First-principles data

Q: What does DFT (r2SCAN) give for SrFeAgP in P4/nmm?
A: The nearest neighbours (Fe–P) is 2.31 Å, the nearest neighbours (Ag–Ag) is 2.73 Å and the nearest neighbours (Sr–P) is 3.14 Å.

Q: What does DFT (r2SCAN) give for CrMn3Ni12 in P4/mmm?
A: The nearest neighbours (Cr–Ni) is 2.49 Å, the nearest neighbours (Ni–Ni) is 2.49 Å and the nearest neighbours (Mn–Ni) is 2.50 Å.

Q: What does r2SCAN+U give for Ba2FeTiO6 in P3m1?
A: The nearest neighbours (Fe–O) is 1.89 Å, the nearest neighbours (Ti–O) is 1.90 Å and the nearest neighbours (Ba–O) is 2.81 Å.

Q: What does r2SCAN+U+rVV10 give for RbMn(O2)Cl3 in Pcca?
A: The nearest neighbours (O–O) is 1.29 Å, the nearest neighbours (Mn–O) is 2.00 Å, the nearest neighbours (Mn–Cl) is 2.27 Å and the nearest neighbours (Rb–O) is 3.17 Å.

Q: What does DFT (r2SCAN) give for Mg3PdGa in Pmmn?
A: The nearest neighbours (Pd–Ga) is 2.50 Å and the nearest neighbours (Mg–Pd) is 2.63 Å.

Q: What does DFT (r2SCAN) give for Ti6Sn2S in P-62m?
A: The nearest neighbours (Ti–S) is 2.43 Å and the nearest neighbours (Ti–Sn) is 2.81 Å.

Task: estimate the DFT (r2SCAN) result for Ba3SrP2N6 in P-3m1.
Answer: nearest neighbours (P–N) 1.58 Å, nearest neighbours (Sr–N) 2.56 Å and nearest neighbours (Ba–N) 2.75 Å

Task: estimate the DFT (r2SCAN) result for La4Pd5Au2 in P2/m.
Answer: nearest neighbours (Au–Au) 2.76 Å, nearest neighbours (Pd–Au) 2.78 Å, nearest neighbours (Pd–Pd) 2.81 Å and nearest neighbours (La–Pd) 2.87 Å

Task: estimate the DFT (r2SCAN) result for MgZr2C in P6_3/mmc.
Answer: nearest neighbours (Zr–C) 2.29 Å and nearest neighbours (Mg–Mg) 3.33 Å

Q: What does r2SCAN+rVV10 give for RbGdMnTe3 in Cmcm?
A: The nearest neighbours (Mn–Te) is 2.69 Å, the nearest neighbours (Gd–Te) is 3.11 Å and the nearest neighbours (Rb–Te) is 3.65 Å.

Q: What does r2SCAN+U+rVV10 give for NaLi2MnBr6 in P1?
A: The nearest neighbours (Mn–Br) is 2.50 Å, the nearest neighbours (Li–Br) is 2.56 Å and the nearest neighbours (Na–Br) is 2.78 Å.

Q: What does r2SCAN+rVV10 give for Cs2CeS2Cl2 in I4/mmm?
A: The nearest neighbours (Ce–S) is 2.65 Å, the nearest neighbours (Ce–Cl) is 2.76 Å and the nearest neighbours (Cs–Cl) is 3.47 Å.

Task: estimate the r2SCAN+rVV10 result for Au2InSnBi in C2/m.
Answer: nearest neighbours (Au–Sn) 2.76 Å, nearest neighbours (Au–In) 2.80 Å and nearest neighbours (Au–Bi) 2.96 Å

Q: What does r2SCAN+rVV10 give for Na4LiBi5 in P4/mmm?
A: The nearest neighbours (Li–Bi) is 3.17 Å, the nearest neighbours (Bi–Bi) is 3.37 Å and the nearest neighbours (Na–Na) is 3.37 Å.

Task: estimate the DFT (r2SCAN) result for La3MgIr in P-1.
Answer: nearest neighbours (La–Ir) 2.77 Å and nearest neighbours (Mg–Mg) 3.03 Å

Task: estimate the DFT (r2SCAN) result for SrRhAl2 in Cmcm.
Answer: nearest neighbours (Rh–Al) 2.53 Å and nearest neighbours (Sr–Rh) 3.04 Å

Task: estimate the DFT (r2SCAN) result for Ta2Fe in P-3m1.
Answer: nearest neighbours (Ta–Fe) 2.69 Å and nearest neighbours (Ta–Ta) 2.72 Å

Task: estimate the DFT (r2SCAN) result for La12Ni5In in Immm.
Answer: nearest neighbours (Ni–Ni) 2.69 Å, nearest neighbours (La–Ni) 2.77 Å and nearest neighbours (La–In) 3.56 Å

Q: What does DFT (r2SCAN) give for Na5AmTaP4 in Cc?
A: The nearest neighbours (Ta–P) is 2.38 Å, the nearest neighbours (Na–P) is 2.85 Å and the nearest neighbours (Am–P) is 2.90 Å.

Task: estimate the DFT (r2SCAN) result for SrAu5Zn2 in Immm.
Answer: nearest neighbours (Au–Zn) 2.51 Å and nearest neighbours (Sr–Au) 3.37 Å

Task: estimate the r2SCAN+U result for Li2MoO3 (lithium molybdate(IV)) in C2/m.
Answer: nearest neighbours (Mo–O) 1.98 Å and nearest neighbours (Li–O) 2.12 Å

Q: What does DFT (r2SCAN) give for Mg5Ga5Sn in P-6m2?
A: The nearest neighbours (Ga–Ga) is 2.51 Å, the nearest neighbours (Mg–Ga) is 2.64 Å and the nearest neighbours (Mg–Sn) is 2.98 Å.

Task: estimate the DFT (r2SCAN) result for PaCoAl in P-62m.
Answer: nearest neighbours (Co–Al) 2.52 Å and nearest neighbours (Pa–Co) 2.82 Å

Q: What does r2SCAN+rVV10 give for NaUCl6 in C2/m?
A: The nearest neighbours (U–Cl) is 2.52 Å and the nearest neighbours (Na–Cl) is 2.78 Å.